Calculated properties

## Si(111) with one H bonded to every outermost Si atom, etch step (*Si)SiCl3 → *SiCl + SiCl2(g) (SiCl2 leaving; once the site has reacted with 2 HCl), 1.15 nm^2 surface supercell
HSE06-D3(BJ)//r²SCAN+rVV10 with a CCSD(T) cluster correction results
remark: not checked against measurements
reaction energy (to the adsorbed products, before desorption): 1.40 eV

## InGaZnO4 in a low-density amorphous state at 5.53 g/cm³, O atom (bonded to 1 Ga and 3 Zn; 3.79 Å from the defect) at an O vacancy (charge +2; the missing O was bonded to 1 In, 1 Ga and 1 Zn; nearest metals Zn at 2.4 Å, In at 2.5 Å, Ga at 2.7 Å, Zn at 3.0 Å and In at 3.2 Å)
r²SCAN results
remark: such values missed their lab check; a learned potential made the glass
quadrupole coupling C_Q of ¹⁷O: 2.01 MHz
field-gradient asymmetry η: 0.12

## monoclinic ZrO2 (P21/c), vanadium (V, which isn't a vacancy) on Zr's site
r²SCAN with HSE06 band edges results
remark: less sure for a partly filled d or f shell; the host's gap may be too narrow; this method missed its lab check
transition level above valence band (+1/0): 2.13 eV
transition level below conduction band (+1/0): 3.07 eV
transition level above valence band (0/-1): 2.75 eV
transition level below conduction band (0/-1): 2.45 eV
transition level above valence band (-1/-2): 4.50 eV
transition level below conduction band (-1/-2): 0.70 eV

## beta-Si3N4, Mn atom occupying a Si lattice site (MnSi), charge -1, spin 2, about Cs symmetry, nucleus: N with 2 Si at 1.67 Å and 1 Mn at 1.93 Å, 1.93 Å from the atom with the most spin, mean of 2 alike
HSE06 results
principal ¹⁴N hyperfine value (smallest in size): 1.10 MHz
principal ¹⁴N hyperfine value (middle in size): 1.82 MHz
principal ¹⁴N hyperfine value (largest in size): 3.81 MHz
core-polarization part of the isotropic ¹⁴N hyperfine coupling: -0.53 MHz

## non-crystalline In-Zn oxide of metal composition In:Zn = 1:5, O atom (neighbours Zn at 2.04 Å (which has 5 O), Zn at 2.05 Å (4 O), In at 2.22 Å (6 O), In at 2.31 Å (5 O), In at 2.61 Å (6 O); H at 2.25 Å; 2.25 Å from the defect) at interstitial H (charge 0; as H on metal; nearest metals Zn at 1.7 Å, Zn at 2.2 Å, Zn at 2.6 Å, In at 2.6 Å and Zn at 2.6 Å)
HSE06 on r²SCAN geometries results
remark: a learned potential made the glass; this form is never the stable one in HSE06
isotropic ¹⁷O hyperfine coupling: -31.2 MHz
principal ¹⁷O hyperfine value (smallest in size): -15.4 MHz
principal ¹⁷O hyperfine value (middle in size): -15.4 MHz
principal ¹⁷O hyperfine value (largest in size): -62.8 MHz

## gaseous CH3C(O)CHCO, 10 Pa in 100 Pa N2
unimolecular rate theory on ωB97M(2)//PBE0-D3(BJ) results
remark: the same calculation in ωB97M-V missed its lab check on main-group rates; faster routes may be missing; the fastest channel needs a change of spin, so may be far slower; a ground state's spin is unsure
log10 of an upper bound on the total one-step unimolecular decomposition rate in s⁻¹ (100 °C): -25.9
log10 of an upper bound on the total one-step unimolecular decomposition rate in s⁻¹ (200 °C): -16.5
log10 of an upper bound on the total one-step unimolecular decomposition rate in s⁻¹ (300 °C): -10.4
log10 of an upper bound on the total one-step unimolecular decomposition rate in s⁻¹ (400 °C): -6.2
temperature at which an upper bound on the total one-step unimolecular decomposition rate reaches 0.01 s⁻¹: 545 °C

## amorphous SiO2 with 4.1 OH per nm², etch step (*O)3Si(OH) + HF(g) + MeOH(g) → (*O)3SiF + CH3OH(g) + H2O(g) (HF replacing OH, with MeOH as the proton's relay), at a site where one Si atom starts bonded to O at 1.59, O at 1.61, O at 1.64, O at 1.65 Å, 1.45 nm² cell
HSE06-D3(BJ)//r²SCAN+rVV10 results
remark: not checked against measurements; one patch of a glass that a learned potential made; one site of one small amorphous model; the surface is metastable, as it has a lower form
co-adsorption energy of both molecules before reaction (negative if bound): -1.42 eV
reaction energy (from the separated reactants to the separated products): -0.04 eV
reaction energy (from the separated reactants to the separated products, at the best site found): -0.24 eV
reaction energy (from the separated reactants to the adsorbed products, before desorption): -0.87 eV

## β-ZrF4(100) carrying one extra ZrF4 formula unit, reaction ZrCl3* + F* → ZrFCl3(g) at the added Zr atom (originally bonded to 6 F), 1.54 nm^2 surface supercell
HSE06-D3(BJ)//r²SCAN+rVV10 results
remark: not checked against measurements
desorption energy of the etch product: 1.53 eV

## elementary step CH3CH* → CH3* + CH* on TiN(100) with mixed N/Ti termination
RPBE//rev-vdW-DF2 results
remark: not checked against measurements
reaction energy (each species adsorbed separately): 0.54 eV

## gas-phase reaction Ta(NtBu)(NMe2)3 → Ta(NtBu)H(NMe2)2 + MeN=CH2
transition-state theory on CCSD(T)//PBE0-D3(BJ) results
remark: not checked against measurements; the saddle lies below the separated products
log10 of the high-pressure rate constant in s⁻¹ (200 °C): -7.4
log10 of the high-pressure rate constant in s⁻¹ (300 °C): -3.8
log10 of the high-pressure rate constant in s⁻¹ (400 °C): -1.3

## gaseous ScH2(NH2), name: amidodihydridoscandium
ωB97X-D3(BJ) results
Sc-H distance (center to ligand): 1.840 Å
Sc-N distance: 1.960 Å
H-Sc-H angle: 122 degrees
H-Sc-N angle: 119 degrees

## bond scission of adsorbed Al(CH3)I that gives AlI* and CH3* on the Al-terminated (110) surface of Al3Ta
harmonic transition-state theory on r²SCAN+rVV10//rev-vdW-DF2 results
remark: the same calculation in rev-vdW-DF2 missed its lab check on barriers; the surface itself rearranges; the saddle has no imaginary mode on a rigid slab
log10 of the backward rate constant in s⁻¹ (300 °C, per site at unit coverages): 11.0